Computed values

[r²SCAN ΔSCF on r²SCAN+rVV10 geometries] gaseous phenol, C atom (bonded to H and 2 C; the highest in binding energy of 3 such; one of 2 alike), isolated molecule: C 1s CEBE (vs. vacuum, calibrated to one measured line) = 290.34 eV, C 1s binding energy shift relative to C bonded to 4 H in gas-phase CH4 = -0.51 eV, initial-state contribution to the C 1s core-level shift relative to C bonded to 4 H in gas-phase CH4 = 0.79 eV, C 1s BE shift due to final-state effects, referenced to C with 4 bonded H neighbors in CH4 vapor = -1.30 eV
[HSE06 ΔSCF on r²SCAN+rVV10 geometries] gaseous dicobalt hexacarbonyl tert-butylacetylene (CCTBA), C atom (bonded to O and Co; one of 6 alike), isolated molecule: C 1s CEBE (vs. vacuum, calibrated to one measured line) = 293.52 eV, C 1s binding energy shift relative to C bonded to 4 H in gas-phase CH4 = 2.68 eV
[PBEsol ΔSCF on r²SCAN+rVV10 geometries] uncovered (111) face of rhodium, C atom (bonded to 3 H and C; 3.4 Å above the adsorbate-free surface's top heavy atom; one of 3 alike) of intact adsorbed Si(OEt)4, coverage 1.01 per nm² (remark: its lab check passed, but had no case like this; the hole is probably overscreened in this small cell): C 1s XPS peak position on a Fermi-referenced binding-energy scale calibrated with one measured line = 284.98 eV
[PBEsol ΔSCF on r²SCAN+rVV10 geometries] clean RuAl(110) surface, C atom (bonded to 3 H and Al) of intact adsorbed AlMe2Cl, coverage 1.00 per nm² (remark: its lab check passed, but had no case like this; at best metastable, as a reacted form is lower): C 1s XPS peak position on a Fermi-referenced binding-energy scale calibrated with one measured line = 283.14 eV
[r²SCAN ΔSCF on r²SCAN+rVV10 geometries] SiO2 (amorphous, 4.1 surface OH per nm²), C atom (in C6H6N; bonded to 2 C and N) of the adsorbed product of the step OH* + aniline → NHPh* + H2O, coverage 0.69 per nm² (remark: its lab check passed, but had no case like this; one small patch, and a learned potential made the glass; the surface is metastable, as it has a lower form; the product may have lower forms): C 1s BE (vs. E_vac of the adsorbate-free surface, one-point calibration to experiment) = 291.34 eV
[RPBE ΔSCF on r²SCAN+rVV10 geometries] clean CoSi2(111) with the surface stacking sequence Si/Co/Si, C atom (bonded to H and C, and to Si and Co of the surface; one of 2 alike) of intact adsorbed C2H2, coverage 0.91 per nm² (remark: its lab check passed, but had no case like this): C 1s XPS peak position on a Fermi-referenced binding-energy scale calibrated with one measured line = 283.39 eV
[PBEsol ΔSCF on r²SCAN+rVV10 geometries] uncovered (110) face of tungsten, C atom (in C8H8O2Ru; bonded to 2 H and 2 C; one of 2 alike) of reacted tricarbonyl(1,3-cyclohexadiene)ruthenium (split into C8H8O2Ru (on W) and CO (on W)), coverage 0.88 per nm² (remark: its lab check passed, but had no case like this; other products may be lower; a charge-transfer final state, so the main line may lie higher): C 1s XPS peak position on a Fermi-referenced binding-energy scale calibrated with one measured line = 284.57 eV
[HSE06 ΔSCF on r²SCAN+rVV10 geometries] monoclinic HfO2(-111) hydroxylated to 2.3 bridged and 2.3 terminal OH groups/nm², C atom (bonded to 3 H and Si; one of 3 alike) of intact adsorbed SiMe3Cl, coverage 0.76 per nm² (remark: its lab check passed, but had no case like this; at best metastable, as a reacted form is lower): C 1s BE (vs. E_vac of the adsorbate-free surface, one-point calibration to experiment) = 289.57 eV
[r²SCAN ΔSCF on r²SCAN+rVV10 geometries] p(2×2)-O/Ir(111) (0.25 ML, fcc hollow), C atom (bonded to 3 H and O) of intact adsorbed SiMe3(OMe), coverage 0.98 per nm² (remark: its lab check passed, but had no case like this; a bond of the surface opens): C 1s XPS peak position on a Fermi-referenced binding-energy scale calibrated with one measured line = 285.59 eV
[PBEsol ΔSCF on r²SCAN+rVV10 geometries] uncovered (110) face of molybdenum, C atom (in C4H4S; bonded to H and 2 C, and to Mo of the surface; C-C 1.43 Å, C-surface Mo 2.59 Å) of reacted thiophene (rearranged), coverage 0.89 per nm² (remark: its lab check passed, but had no case like this; other products may be lower): C 1s XPS peak position on a Fermi-referenced binding-energy scale calibrated with one measured line = 284.64 eV
[RPBE ΔSCF on r²SCAN+rVV10 geometries] gaseous vinyltrimethylsilane (SiMe3(vinyl)), C atom (bonded to H, C and Si), isolated molecule: C 1s CEBE (vs. vacuum, calibrated to one measured line) = 289.70 eV, C 1s binding energy shift relative to C bonded to 4 H in gas-phase CH4 = -1.14 eV
[HSE06 ΔSCF on r²SCAN+rVV10 geometries] pristine surface of amorphous InGaZnO4, C atom (in CH3Al; bonded to 3 H and Al) of the adsorbed product of the step AlMe2* → AlMe* + Me* (earlier: AlMe3 monomer dissociates at its bond to Me), coverage 0.86 per nm² (remark: its lab check passed, but had no case like this; one small patch, and a learned potential made the glass; the product may have lower forms): C 1s BE (vs. E_vac of the adsorbate-free surface, one-point calibration to experiment) = 289.55 eV
[RPBE ΔSCF on r²SCAN+rVV10 geometries] uncovered (0001) face of cobalt, C atom (in C2H6Si; bonded to 3 H and Si; one of 2 alike) of the adsorbed product of the step SiMe3* → SiMe2* + Me* (earlier: SiMe3(NMe2) dissociates at its bond to NMe2), coverage 1.19 per nm² (remark: its lab check passed, but had no case like this; the product may have lower forms): C 1s XPS peak position on a Fermi-referenced binding-energy scale calibrated with one measured line = 283.84 eV
[HSE06 ΔSCF on r²SCAN+rVV10 geometries] bare α-Al2O3(0001), C atom (in C2H5; bonded to 2 H and C, and to Al of the surface; one of 2 alike) of reacted AlEt3 (split into C2H5Al (on O) and 2 × C2H5 (on Al)), coverage 0.73 per nm² (remark: its lab check passed, but had no case like this; other products may be lower): C 1s BE (vs. E_vac of the adsorbate-free surface, one-point calibration to experiment) = 287.59 eV
[r²SCAN ΔSCF on r²SCAN+rVV10 geometries] bare (010) surface of NiSi (space group Pnma, b < a and b < c), C atom (bonded to 2 H, C and Al, and to Ni of the surface) of intact adsorbed AlEt3, coverage 0.89 per nm² (remark: its lab check passed, but had no case like this; the thin slab distorts; the surface is metastable, as it has a lower form; at best metastable, as a reacted form is lower): C 1s XPS peak position on a Fermi-referenced binding-energy scale calibrated with one measured line = 283.67 eV
[PBEsol ΔSCF on r²SCAN+rVV10 geometries] bare Si(100), with buckled dimers (p(2×2)), C atom (in C6H7; bonded to 3 C, and to Si of the surface) of reacted Pt(MeCp)Me3 (split into C8H13Pt (on Si) and CH3 (on Si)), coverage 0.85 per nm² (remark: its lab check passed, but had no case like this; other products may be lower): C 1s BE (vs. E_vac of the adsorbate-free surface, one-point calibration to experiment) = 289.88 eV
[r²SCAN ΔSCF on r²SCAN+rVV10 geometries] uncovered (0001) face of ruthenium, C atom (in C8H10ORu; bonded to 3 H and C) of reacted RuCpEt(CO)2 (split into C8H10ORu (on Ru) and CO (on Ru)), coverage 0.99 per nm² (remark: its lab check passed, but had no case like this; other products may be lower): C 1s XPS peak position on a Fermi-referenced binding-energy scale calibrated with one measured line = 284.38 eV
[RPBE ΔSCF on r²SCAN+rVV10 geometries] clean TiN(100) surface, C atom (bonded to H and 2 N; C-N 1.32 to 1.34 Å) of intact adsorbed 1,2,4-triazole, coverage 0.86 per nm² (remark: its lab check passed, but had no case like this; a charge-transfer final state, so the main line may lie higher): C 1s XPS peak position on a Fermi-referenced binding-energy scale calibrated with one measured line = 286.60 eV
[PBEsol ΔSCF on r²SCAN+rVV10 geometries] gaseous butylamine (BuNH2), C atom (bonded to 2 H, N and C), isolated molecule: C 1s CEBE (vs. vacuum, calibrated to one measured line) = 291.30 eV, C 1s binding energy shift relative to C bonded to 4 H in gas-phase CH4 = 0.46 eV
[PBEsol ΔSCF on r²SCAN+rVV10 geometries] gaseous formic acid (HCOOH), C atom (bonded to H and 2 O), isolated molecule: C 1s CEBE (vs. vacuum, calibrated to one measured line) = 295.59 eV, C 1s binding energy shift relative to C bonded to 4 H in gas-phase CH4 = 4.75 eV
[HSE06 ΔSCF on r²SCAN+rVV10 geometries] gaseous 4-methylamino-3-penten-2-one (Hacnac), C atom (bonded to N and 2 C), isolated molecule: C 1s CEBE (vs. vacuum, calibrated to one measured line) = 291.92 eV, C 1s binding energy shift relative to C bonded to 4 H in gas-phase CH4 = 1.08 eV
[r²SCAN ΔSCF on r²SCAN+rVV10 geometries] bare Si0.5Ge0.5(100) slab with surface dimers buckled in a p(2 × 2) pattern, C atom (bonded to 3 H and O) of intact adsorbed MeOH, coverage 0.82 per nm² (remark: one random arrangement of the alloy; less sure, as electrons probably drifted into a level that the hole pulls down): C 1s BE (vs. E_vac of the adsorbate-free surface, one-point calibration to experiment) = 292.08 eV
[RPBE ΔSCF on r²SCAN+rVV10 geometries] gaseous bis(acetylacetonato)nickel (Ni(acac)2), C atom (bonded to 3 H and C; one of 4 alike), isolated molecule (remark: its lab check passed, but lacked some of these elements): C 1s CEBE (vs. vacuum, calibrated to one measured line) = 290.44 eV, C 1s binding energy shift relative to C bonded to 4 H in gas-phase CH4 = -0.40 eV
[HSE06 ΔSCF on r²SCAN+rVV10 geometries] hydroxylated monoclinic ZrO2(-111) surface (4.5 bridging OH/nm²), C atom (in C4H9S; bonded to 3 H and C) of reacted BuSH (split into C4H9S (on Zr) and H (on O)), coverage 0.75 per nm² (remark: its lab check passed, but had no case like this; other products may be lower): C 1s BE (vs. E_vac of the adsorbate-free surface, one-point calibration to experiment) = 289.17 eV